HSE run on V_Ge center in the near-interface region of SiO2-on-Si0.75Ge0.25(001) with Si0.75Ge0.25 strained in plane to Si, Si0.75Ge0.25 side of interface 2, d = 4.7 Å, NN = 1 Ge + 3 Si (remark: one site in one model; one charge is only metastable; a nearby site is lower; a lower state of another sort isn't counted; this method missed its lab check) finished: trap energy E_T − E_v in Si0.75Ge0.25 band-edge reference, vertical transition +1 → 0 = 0.05 eV, energy gained by relaxing the defect in charge state 0 from the geometry of charge state +1 = 0.12 eV, trap energy E_T − E_v in Si0.75Ge0.25 band-edge reference, vertical transition 0 → +1 = -0.41 eV, energy gained by relaxing the defect in charge state +1 from the geometry of charge state 0 = 0.34 eV, offset ΔQ of the potential energy minima in the configuration coordinate diagram, +1/0 = 7.4 amu^½ Å
r²SCAN run on amorphous Ga2O3 (a-Ga2O3), O atom (bonded to 3 Ga; 3.91 Å from the defect) at interstitial H (charge -1; as a hydroxyl; nearest metals Ga at 2.4 Å, Ga at 2.4 Å, Ga at 2.5 Å, Ga at 3.0 Å and Ga at 3.2 Å) (remark: such values missed their lab check; a learned potential made the glass; metals trap two of the electrons) finished: ¹⁷O quadrupole coupling constant (C_Q) = 5.34 MHz, η (EFG) = 0.47
DD-RSH-CAM + a hydrogenic model with r2SCAN's band mass run on In4AsP3 (P-43m), I on P's site, an ordered alloy finished: (2+/+) level relative to the valence band maximum = 1.15 eV, (2+/+) level's depth below the conduction band minimum = 0.03 eV, (+/0) level relative to the valence band maximum = 1.18 eV, (+/0) level's depth below the conduction band minimum = 0.00 eV
r2SCAN+rVV10 run on a-InGaZnO4 surface at a coverage of 6.9 OH/nm², band of the Ga-O stretch of OH bonded to Ga (the lower in wavenumber of 2 such; one mode per cell) at the reacting site before the step O-H* + O-AlMe2* → (O)2AlMe* + CH4 (earlier: AlMe3 monomer binds at O-H and loses Me as CH4), slab model with a cell area of 1.2 nm² (remark: one small patch, and a learned potential made the glass; noisy force constants) finished: Cartesian interatomic force constant along the bond = 16.1 eV/Å²
harmonic transition-state theory on rev-vdW-DF2 run on SiH2Cl2* → SiH2Cl* + Cl* on Co/Si-terminated CoSi(100) with 3.2 Me-amd per nm², 1.56 nm² cell, Me-amd: N,N'-dimethylacetamidinate (remark: this method missed its lab check on clean surfaces' barriers; it may split as it lands; the layer has a lower arrangement that the search missed) finished: 200 °C forward rate constant, log10(k/s⁻¹) = 6.7, 300 °C forward rate constant, log10(k/s⁻¹) = 7.4, 400 °C forward rate constant, log10(k/s⁻¹) = 7.9
PBEsol on rescaled r2SCAN geometries run on CoSi2 (Fm-3m, #225), suspended (100)-oriented film, 1.24 nm in thickness,, 9 atomic layers, Si-terminated on both sides, ordered O adlayer of 7.1 atoms/nm² on the top surface, T = 300 K, transport along [001] (remark: not checked against measurements) finished: ballistic-limit G/W = 9.37 G₀/nm, Sharvin conductance per unit cross section G_Sh/A = 0.586 ×10¹⁵ S/m², specific ballistic conductance (G/A) divided by its bulk value = 0.727, conductivity normalised by its bulk value at the same constant τ = 0.453, ratio of majority-spin to total ballistic conductance = 51 %, ballistic conductance ratio G/G_clean (same crystallographic direction) = 0.629
r2SCAN ΔSCF on r2SCAN+rVV10 geometries run on clean m-HfO2(001), surface O atom (bonded to 2 Hf, and to Si of the adsorbate; 0.5 Å below the adsorbate-free surface's top heavy atom) beside intact adsorbed Si(OEt)4, 0.95 nm⁻² coverage (remark: its lab check passed, but had no case like this; the surface is metastable, as it has a lower form; partly dissociated, with a bond stretched by over 18%; at best metastable, as a reacted form is lower) finished: O 1s binding energy (referenced to the vacuum level of the adsorbate-free surface, calibrated to one measured line) = 536.38 eV, XPS chemical shift of O 1s from the substrate component = 0.33 eV, ΔBE_initial(O 1s) vs. substrate peak = -0.16 eV, final-state (screening) contribution to the O 1s binding energy shift from the substrate line = 0.49 eV
RPBE run on rock-salt ZrN (Fm-3m, #225), vacancy-mediated indium diffusion on the zirconium sublattice, path: the lowest for long-range travel (remark: not checked against measurements) finished: E_mig = 4.04 eV
HSE06 ΔSCF on r2SCAN geometries run on monoclinic ZrO2 (P2_1/c, #14), Ag_Zr, charge -3, atom: O with 2 Zr at 1.95 to 2.05 Å and 1 Ag at 2.26 Å, 2.3 Å from the defect (remark: such values missed their lab check) finished: O 1s binding energy shift with respect to the corresponding site in the pristine bulk = -1.16 eV, O 1s core-level binding energy shift relative to the average over O sites in the perfect crystal = -1.41 eV
RPBE on r2SCAN geometries run on initially bare Cu(111), then modified (added O: 9.1 per nm²), recoil ejection of CuO from the surface, kick along the outward normal to the group CuO as a whole with ligands that it shared with its neighbours, which has 6 Cu-Cu, 1 Cu-O and 2 O-Cu bonds to the surface and whose Cu lies 0.75 Å below the highest atom, 0.66 nm² cell at 0 K (remark: the same calculation in r2SCAN missed its lab check on differences between elements' cohesive energies) finished: rigid separation energy of neutral CuO from the surface (no atoms relaxed) = 5.89 eV
r²SCAN run on amorphous In-Ga-Zn oxide (In:Ga:Zn = 1:2:1), Zn atom (neighbours O at 2.04, 2.04, 2.04 and 2.39 Å; H at 1.64 Å; nearest metal Ga at 2.92 Å; 1.64 Å from the defect) at an O vacancy holding one H (charge -1; as H on metal; the missing O was bonded to 1 In, 1 Ga and 1 Zn; nearest metals Ga at 1.6 Å, Zn at 1.7 Å, In at 2.5 Å, Zn at 3.2 Å and Ga at 3.2 Å) (remark: such values missed their lab check; a learned potential made the glass; metals trap two of the electrons, and in HSE06 such forms are almost never as stable as charge +1) finished: electric quadrupole interaction constant C_Q(⁶⁷Zn) = -15.2 MHz, η (EFG) = 0.40
r²SCAN run on TiAl3 (I4/mmm), S trapped at a vacancy of Al, the lowest of the inequivalent Al sites, S next to 4 Ti and 8 Al (remark: not checked against measurements) finished: E_b of interstitial S to the vacancy (no ZPE, E_b > 0 for attraction) = 4.61 eV, interstitial S–vacancy binding energy including zero-point energy (positive = attractive) = 4.64 eV
r2SCAN+rVV10 run on ZnO(10-10) (wurtzite), fluorinated, 11.9 F per square nanometre, B atom (in BCl2; bonded to 2 Cl, and to O of the surface) of reacted BCl3 (split into BCl2 (on O) and Cl (on Zn)), 0.75 nm⁻² coverage (remark: the surface is metastable, as it has a lower form; other products may be lower) finished: smallest bonded B–Cl distance = 1.75 angstrom, longest B–Cl bond = 1.77 angstrom, B–O bond length to the surface = 1.35 angstrom, z coordinate relative to the highest non-hydrogen atom of the slab without adsorbate = -0.2 angstrom
GGA-PBEsol run on Si0.5Ge0.5(100) with OH bonded to each dimer's Si and H bonded to its Ge, alternating from side to side along the dimer row, band of the symmetric Si-C stretch of CH3 bonded to Si (mixed with the symmetric Si-O stretch of O bonded to two Si; the lower in wavenumber of 2 such; one mode per cell) at the reacting site after the step O-H* + SiMe3(NMe2) → O-SiMe3* + HNMe2, slab model with a cell area of 1.2 nm² (remark: not checked against measurements; one random arrangement of the alloy; the product may have lower forms) finished: absolute IR intensity A per cell (E-field perpendicular to the surface) = 0.3 km/mol
optB88-vdW//rev-vdW-DF2 run on reaction 3 Ni(dmap)2(g) + 1/2 [AlCl3]2(g) + 3/2 H2(g) → Ni3Al(s) + 3 Hdmap(g) + 3 CH3N(CH3)CH2C(CH3)O(g) + 3 HCl(g), Hdmap: 1-dimethylamino-2-propanol, dmap: 1-dimethylamino-2-propoxide (remark: this method missed its lab check, putting depositions too far uphill) finished: ΔE_elec of reaction = 2.98 eV, Gibbs reaction energy at 200 °C, all gases at 1 bar each = -1.52 eV, Gibbs reaction energy at 300 °C, all gases at 1 bar each = -2.40 eV, Gibbs reaction energy at 400 °C, all gases at 1 bar each = -3.27 eV
ωB97M-V without VV10//ωB97X-D3(BJ) run on gaseous SbH(tBu)2, name: bis(tert-butyl)hydridoantimony finished: dipole moment μ = 0.93 D
harmonic transition-state theory on rev-vdW-DF2 run on CH3OH* → CH3* + OH* on rhodium(111) with a preadsorbed acac layer of 1.3 acac per nm², 1.57 nm² cell, acac: acetylacetonate (remark: this method missed its lab check on clean surfaces' barriers) finished: 200 °C forward rate constant, log10(k/s⁻¹) = -6.5, 300 °C forward rate constant, log10(k/s⁻¹) = -3.0, 400 °C forward rate constant, log10(k/s⁻¹) = -0.6, log10 of the reverse rate constant in s⁻¹ at 300 °C, per site at unit coverages = -5.0, decadic logarithm of the reactive sticking coefficient at 300 °C in the absence of blocking by the layer = -13.0
r2SCAN with a full core hole run on amorphous In-Zn oxide (In:Zn = 1:1), O atom (neighbours In at 2.15 Å (which has 6 O), In at 2.15 Å (5 O), Zn at 2.19 Å (4 O), In at 2.20 Å (5 O)), defect-free, quenched sample 6, 1 eV broadening, energy scale calibrated to ZnO's measured peak (remark: such values missed their lab check; a learned potential made the glass) finished: O K-edge absorption threshold (taken at a cross-section of 0.25 Mb) = 531.02 eV, intensity-weighted mean energy of the O K-edge absorption (528–548 eV) = 538.08 eV, X-ray absorption peak energy E_p (O K edge, 1st of 2 peaks) = 532.9 eV, photon energy of O K-edge absorption peak 2 of 2 = 538.3 eV
GGA-PBEsol run on Ir(111) with fcc-site O at one-quarter-monolayer coverage in a (2×2) arrangement, band of the C-H stretch of CH2 bonded to two C (the 3rd highest in wavenumber of 3 such; one mode per cell) at the reacting site after the step Ru(EtCp)2 → C14H17Ru* + H* (Ru(EtCp)2 dissociates at a C-H bond of an ethyl's CH3), slab model with a cell area of 1.0 nm² (remark: such values missed their lab check in r2SCAN+rVV10; the product may have lower forms) finished: harmonic normal-mode frequency = 2736 cm^-1
r2SCAN+rVV10 run on SnF4(001) slab, top Sn atom (originally bonded to 6 F) carrying 2 NH3, in-plane supercell area: 1.65 nm2 finished: Bader partial charge on the tin atom = 2.67 e, total Bader charge of the ligands = 0.52 e, outward displacement of the Sn atom = 0.97 angstrom, shortest surface bond of the Sn atom = 2.08 angstrom, remaining surface coordination of the Sn atom, ligands excluded = 5
r²SCAN run on a-In-Ga-O (cation ratio In:Ga = 1:2), O atom (bonded to 1 In and 2 Ga at 1.80 to 2.08 Å), defect-free, melt-quenched sample 7 (remark: such values missed their lab check; a learned potential made the glass) finished: ¹⁷O quadrupole coupling constant (C_Q) = 4.94 MHz, η (EFG) = 0.69
HSE06 ΔSCF on r2SCAN+rVV10 geometries run on bare Ge(100) slab with p(2×2) dimer buckling, surface Ge atom (bonded to 3 Ge, and to Al of the adsorbate; 0.2 Å below the adsorbate-free surface's top heavy atom) beside intact adsorbed AlMe2(OiPr), 0.78 nm⁻² coverage (remark: its lab check passed, but had no case like this; a 3p hole stands in for the 3d one) finished: Ge 3d5/2 binding energy (referenced to the vacuum level of the adsorbate-free surface, calibrated to one measured line) = 33.42 eV, XPS chemical shift of Ge 3d5/2 from the substrate component = -0.41 eV
ωB97M-V/C-PCM//B3LYP-D4 with no outer waters and a literature proton hydration energy run on the aqueous half-reaction [WOF3(H2O)2] + e⁻ ⇌ [WF3(OH)2(H2O)]⁻ (remark: the same calculation in ωB97M-V/SMD missed its lab check; a species may have a lower form) finished: standard reduction potential vs. SHE = -0.86 V
HSE run on wurtzite GaN (P63mc), Sc on Ga's site next to Zn on Ga's site, charge 0, spin 1/2, about Cs symmetry, nucleus: Ga with 4 N at 1.93 to 1.96 Å, 1.95 Å from the atom with the most spin (remark: the isotropic part lacks core polarization) finished: A_iso(⁶⁹Ga) = -85.6 MHz, axial hyperfine coupling constant b of ⁶⁹Ga (with A∥ = a + 2b) = 1.00 MHz
RPBE on r2SCAN+rVV10 geometries run on 1T-HfS2 monolayer, free-standing, with adjacent upper-face and lower-face S vacancies at minimum separation and one Ga atom (remark: the same calculation in r2SCAN+rVV10 missed its lab check) finished: energy of the most strongly bound site measured from the adatom state on the pristine sheet = -0.02 eV
r²SCAN run on PbZrO3 (Pbam, #55), N_O, 4f site with 2 Zr neighbours at a mean 2.05 Å (remark: this charge state isn't settled) finished: minimum N–O interatomic distance in charge state +5 = 1.30 angstrom, displacement of N from the lattice site in charge state +5 = 1.65 angstrom, minimum N–O interatomic distance in charge state +2 = 1.37 angstrom, displacement of N from the lattice site in charge state +2 = 0.67 angstrom, minimum N–Zr interatomic distance in charge state -1 = 2.08 angstrom, displacement of N from the lattice site in charge state -1 = 0.21 angstrom
rev-vdW-DF2 run on loss of one H atom from adsorbed CH3CCHCCH3 to the surface, forming CH3CCHCCH2* and H*, on Al-terminated Ni2Al3(10-11) (remark: not checked against measurements) finished: ΔE of reaction with adsorbates at infinite separation = 0.05 eV
TASK on r2SCAN geometries run on BAs (space group F-43m) doped with Mg to 2.3×10²¹ cm⁻³ (6.25% substitution of B), non-SOC calculation, ordered array of neutral impurities, host at its undoped r2SCAN lattice constants (remark: not checked against measurements) finished: scattering potential of the dopant for valence band holes (product of cell volume and r.m.s. matrix element, wave vector change 0.93 Å⁻¹, 0.52 eV from the band edge) = 150 eV Å³
ωB97X-D3(BJ) run on gaseous SbCl3(SMe2)⁻, doublet, anion of: trichloro(dimethyl sulfide)antimony finished: max. bond angle Cl-Sb-S = 164 degrees
r2SCAN+rVV10//rev-vdW-DF2 run on AlCpCl2* dissociating to AlCpCl* + Cl* on the mixed Al/Ru termination of RuAl(110) (remark: this method puts whole depositions too far uphill; an adsorbate's ring lies on the surface, and has nearly left its metal; the slab's lower magnetic state isn't used) finished: ΔE of reaction with adsorbates at infinite separation = 0.37 eV
collision-limit rate theory on PW6B95-D3(BJ)//ωB97X-D3(BJ) run on the gas-phase ligand exchange Ti(N(CH3)2)2Cl2 + BH3 → TiH(N(CH3)2)2Cl + BH2Cl (remark: not checked against measurements; no saddle was found, and the real rate may be far lower) finished: log10 rate constant (upper bound, cm3 molecule-1 s-1, 100 °C, high-P limit) = -21.5, log10 rate constant (upper bound, cm3 molecule-1 s-1, 200 °C, high-P limit) = -18.7, log10 rate constant (upper bound, cm3 molecule-1 s-1, 300 °C, high-P limit) = -16.8, log10 rate constant (upper bound, cm3 molecule-1 s-1, 400 °C, high-P limit) = -15.5
LAK on r2SCAN geometries run on GaAs (F-43m) with Mn on 3.12% of the Ga sites (6.9×10²⁰ cm⁻³), periodic array of neutral dopants, at the undoped r2SCAN lattice, site symmetry -43m, no spin-orbit coupling (remark: the same calculation in HSE06 missed its lab check) finished: Burstein–Moss shift of the undoped host at the same hole concentration in the rigid-band approximation = 0.415 eV, optical effective mass m*_opt (undoped host, rigid bands, same hole concentration) = 0.426 m0, unscreened plasmon energy of the undoped host at matched hole density in the rigid-band approximation (RBA) = 1.49 eV